Computed values

1. FeNi9V2 in Immm: DFT (r2SCAN) average distance between Fe and its 12 nearest neighbours 2.495 Å